Calculated properties

1. NpAg₂Au₂ (C2/m, monoclinic): r2SCAN meta-GGA largest atomic moment 3.76 μB, magnetisation 0.00 T, size of the spin polarisation at Fermi level 0.0 %, lead of parallel spins over the best other order -17.6 meV per magnetic atom
2. zinc-doped GaAs with a dopant concentration of 10^20.25 cm⁻³, annealed at 475 °C after growth at 1000 °C, an anion share of 0.7 and a hydrogen partial pressure of 10^−1 bar: r²SCAN log10 of the holes per cm³ 20.25, acceptor level 0.0222 eV, log10 of the compensating charge per cm³ 16.57, supersaturation -0.402 eV
3. MgZr2As3 (Immm): r2SCAN meta-GGA density 5.82 g/cm³, energy above competing phases 30 meV/atom, cohesive energy 4.71 eV/atom, states at Fermi level 0.31 per eV per atom
4. Re3As7 (Im-3m), (211) surface: r2SCAN meta-GGA work function 4.85 eV
5. Hf₃Nb₂B₆ (Cmmm, orthorhombic), (111)-oriented surface: r2SCAN meta-GGA surface energy 3.02 J/m²
6. CsRhGe (P4/nmm): GGA-PBE density 4.60 g/cm³, energy above competing phases -25 meV/atom, cohesive energy 3.77 eV/atom, states at Fermi level 0.37 per eV per atom
7. Cs₂₀K₆Si₆O₂₅ (P1, triclinic): r2SCAN meta-GGA net magnetic moment 0.00 μB per atom
8. Si, doped with 10^19.75 cm⁻³ Ga and 10^16 cm⁻³ P, grown at 1200 °C with 10^−4 bar of hydrogen, annealed at 600 °C: r²SCAN log10 of the holes per cm³ 19.75, log10 of the solubility per cm³ 20.51, supersaturation -0.378 eV
9. SmNiGe (I4₁md, tetragonal): GGA-PBEsol volume 19.0 Å³ per atom
10. Cs₃IrF₆ (C2/m, monoclinic): r2SCAN meta-GGA density 5.43 g/cm³, energy above competing phases 8 meV/atom, cohesive energy 3.94 eV/atom
11. Sr₃PO₄N (Fmm2, orthorhombic): r2SCAN meta-GGA density 4.81 g/cm³, energy above competing phases 26 meV/atom, cohesive energy 5.46 eV/atom
12. HfNI (R3̄m, rhombohedral): r²SCAN+D4 density 8.47 g/cm³, energy above competing phases 53 meV/atom
13. K₂ZnO₂ (Ibam, orthorhombic), start: r²SCAN: G0W0 from r²SCAN least direct gap by G0W0 from r2SCAN 4.50 eV, excess of the least direct gap over the band gap by G0W0 from r2SCAN 0.00 eV
14. sodium-doped SnSe containing 10 mol% SnS, with a dopant concentration of 10^18.55 cm⁻³, grown at 400 °C and anion share 0.85: r²SCAN log10 of the holes per cm³ 19.62, log10 of the compensating charge per cm³ 12.34
15. CaRuZnH₆ (F4̄3m, cubic): GGA-PBEsol (remark: without LO-TO splitting) highest zone-center phonon frequency 1910 cm⁻¹
16. CaSnS3 (C2/c), (22-1) surface: r²SCAN+rVV10 surface energy 0.45 J/m²
17. LaPtGe₂ (Immm, orthorhombic): r2SCAN meta-GGA density 9.52 g/cm³, energy above competing phases 23 meV/atom, cohesive energy 5.33 eV/atom, states at Fermi level 0.30 per eV per atom
18. YScNi₂ (Fm3̄m, cubic): GGA-PBE volume 17.7 Å³ per atom
19. Na3VO4 (P-421c): r2SCAN meta-GGA volume 12.8 Å³ per atom
20. Ni₁₂Sn₃Sb₂ (I4mm, tetragonal): r2SCAN meta-GGA density 9.25 g/cm³, energy above competing phases 24 meV/atom, cohesive energy 4.29 eV/atom, states at Fermi level 0.43 per eV per atom
21. Ir₂ZrGa (Fm3̄m, cubic), (111)-oriented surface: r2SCAN meta-GGA surface energy 1.75 J/m²
22. InAsO4 (Cmcm): HSE06 hybrid DFT theoretical band gap 3.55 eV
23. WSeBr (F4̄3m, cubic): r²SCAN+rVV10 formation energy -0.52 eV per atom
24. NbS₂ (R3m, rhombohedral): GGA-PBE density 3.92 g/cm³, energy above competing phases 1 meV/atom, cohesive energy 5.43 eV/atom, states at Fermi level 0.95 per eV per atom [lab value: density = 4.4 g/cm³ (rhombohedral, 298 K); NbS2 (phase not stated): cohesive energy = 5.68 eV per atom]
25. KLiSiF₆ (P4₂/mmc, tetragonal): r2SCAN meta-GGA volume 12.4 Å³ per atom
26. GaAlS₃ (Pnma, orthorhombic): r²SCAN+D4 density 3.20 g/cm³, energy above competing phases 38 meV/atom
27. Si: the Si(001) surface with 3 O added, structure 0e9518: PBEsol energy from the start -3.29 eV
28. 1T-HfS₂: r²SCAN+rVV10 density 6.00 g/cm³, energy above competing phases -87 meV/atom, cohesive energy 6.09 eV/atom [lab value: density = 6.03 g/cm³ (hexagonal, theoretical density)]
29. CsBO2 (C2), (001) surface: r²SCAN+rVV10 surface energy 0.19 J/m²
30. Ti₂MoSn (P4/mmm, tetragonal), interstitial He (Heᵢ): r2SCAN meta-GGA binding energy of one added He atom -3.25 eV, volume that one added He atom takes up 7.7 Å³, change of the cell's net moment with one He atom added 0.00 μB
31. ThZrIr2Sb2 (R3m), (11-20) surface: r²SCAN+rVV10 semilocal electron affinity 3.11 eV, semilocal ionisation energy 3.98 eV
32. YPt₃S₄ (Pm3̄n, cubic), (310)-oriented surface: r²SCAN+rVV10 surface energy 1.02 J/m²